First-principles data

Crystal	Symmetry	Case	Method	Remark	Result
BaWO4	P21/c	-	r2SCAN meta-GGA	-	effective mass of electrons along the crystallographic b axis 3.5 m_e; me* (13° from [100]) 5.2 m_e; electron effective mass at 13° from the normal to the ab plane 18 m_e
scheelite-type NH4ReO4	I41/a	-	r²SCAN+rVV10	-	calculated band gap Eg 4.6 eV
Sr3Pd3Cu2	Cmcm	-	r2SCAN meta-GGA	-	electron occupation of the 4d subshell per palladium atom 9.7; DOS-weighted average of E − EF over occupied Pd 4d states -2.64 eV; electron occupation of the 3d subshell per copper atom 9.8; DOS-weighted average of E − EF over occupied Cu 3d states -2.49 eV
Ga2SrBaGe2	P63/mmc	-	r2SCAN meta-GGA	-	EFG tensor eigenvalue Vzz for Ba 0.98 ×10²¹ V/m²; EFG asymmetry parameter η at the Ba site 0.00; magnitude of the Ba quadrupole coupling constant 5.59 MHz; maximum barium nuclear quadrupole resonance (NQR) frequency 2.80 MHz; EFG tensor eigenvalue Vzz for Sr 1.27 ×10²¹ V/m²; EFG asymmetry parameter η at the Sr site 0.00
LiFeF6	P42nm	-	r²SCAN+U	elastically unstable	elastic modulus c11 26.1 GPa; elastic modulus c12 40.3 GPa; elastic modulus c13 17.0 GPa; elastic modulus c33 52.6 GPa; elastic modulus c44 13.9 GPa; elastic modulus c66 16.3 GPa
InBiTl2Cl6	R3	-	r²SCAN+rVV10	-	E_f -1.2 eV atom⁻¹
Ga6Mg2Sc	P6/mmm	-	r2SCAN meta-GGA	-	worst-axis ρ0λ 11.9 ×10⁻¹⁶ Ω m²
Al3Cu7	C2/m	-	r2SCAN meta-GGA	-	elastic modulus c44 102 GPa; elastic modulus c55 33.0 GPa; elastic modulus c66 88.6 GPa; elastic modulus c15 27.2 GPa; elastic modulus c25 16.8 GPa; elastic modulus c35 -43.6 GPa
LaAu2GaSi	P4/nmm	-	HSE06 hybrid DFT	-	calculated band gap Eg 0.0 eV
Ba3Ag4Ge2	C2/m	-	r2SCAN meta-GGA	-	intraband plasma frequency 2.43 eV; Fermi velocity vF (rms) 3.76 ×10⁵ m/s; ρλ 35.2 ×10⁻¹⁶ Ω m²; min. plasma freq. 0.94 eV; maximum Drude plasma frequency 2.90 eV; figure of merit ρλ along the optimal transport axis 25.1 ×10⁻¹⁶ Ω m²
AlMgCu2S4	I-42m	-	r2SCAN meta-GGA	-	distance between the nearest aluminum and sulfur atoms 2.26 Å; distance between the nearest copper and sulfur atoms 2.30 Å; distance between the nearest magnesium and sulfur atoms 2.43 Å
Tl12K2O7	P-3	-	r²SCAN+rVV10	-	distance between the nearest thallium and oxygen atoms 2.44 Å; distance between the nearest potassium and oxygen atoms 2.69 Å
GaInAu2Sr	I-4m2	-	r2SCAN meta-GGA	-	magnitude of the In quadrupole coupling constant 104 MHz; maximum indium nuclear quadrupole resonance (NQR) frequency 17.4 MHz; EFG tensor eigenvalue Vzz for Ga -2.26 ×10²¹ V/m²; EFG asymmetry parameter η at the Ga site 0.00; magnitude of the Ga quadrupole coupling constant 9.35 MHz; maximum gallium nuclear quadrupole resonance (NQR) frequency 4.68 MHz
PdRh2Ge2	P4/mbm	-	r2SCAN meta-GGA	-	volume-specific absorption cross-section σ_abs/V of a small sphere in H₂O (400–700 nm) 19 μm²/μm³; volume-specific absorption cross-section σ_abs/V of a small sphere in H₂O (700–1350 nm) 6.0 μm²/μm³
CrBa2S3	Pnma	-	r²SCAN+rVV10	-	elastic modulus c44 22.5 GPa; elastic modulus c55 21.5 GPa; elastic modulus c66 30.3 GPa
AgZr3O	Cmcm	-	r2SCAN meta-GGA	-	elastic modulus c44 56.8 GPa; elastic modulus c55 70.4 GPa; elastic modulus c66 61.2 GPa
NpPd2Rb2Se4	C2/m	Mössbauer hyperfine parameters of 237Np	r²SCAN+rVV10	-	Np isomer shift relative to NpAl2 6 mm/s
Sn3Ni3Mg	R-3	-	r2SCAN meta-GGA	-	ε″ (interband, 0.5 eV) 25; ε″ (interband, 0.75 eV) 18; ε″ (interband, 1 eV) 13; ε″ (interband, 1.25 eV) 13; ε″ (interband, 1.5 eV) 17; ε″ (interband, 2 eV) 25
MgO6H12I8	P-1	-	r²SCAN+rVV10	-	E_f -0.9 eV atom⁻¹
Sn9La2Ca	P4/mmm	-	r2SCAN meta-GGA	-	Ca 3d partial density of states at the Fermi level per eV per Ca atom 0.26; La 5d partial density of states at the Fermi level per eV per La atom 0.46; La 4f partial density of states at the Fermi level per eV per La atom 0.23; Sn 5s partial density of states at the Fermi level per eV per Sn atom 0.081; Sn 5p partial density of states at the Fermi level per eV per Sn atom 0.44
PaCs2O4	I4/mmm	-	r2SCAN meta-GGA	-	average Bader volume of Cs 34.7 Å3; average Bader volume of Pa 15.3 Å3; average Bader volume of O 16.2 Å3
Cs2YbBr2F2	I4/mmm	-	r²SCAN+rVV10	-	pressure derivative of the band gap 141 meV/GPa; calculated bandgap volume deformation potential αV -3.69 eV; calculated hydrostatic deformation potential of the lowest direct gap (dE/d ln V) -3.69 eV; bulk modulus (K) 26.3 GPa
Gd3YV4O16	C222	-	r2SCAN meta-GGA	-	volume per atom 14 Å3/atom
Ni13La4C4	Cmmm	-	r2SCAN meta-GGA	-	electron occupation of the 2p subshell per carbon atom 3.4; DOS-weighted average of E − EF over occupied C 2p states -5.23 eV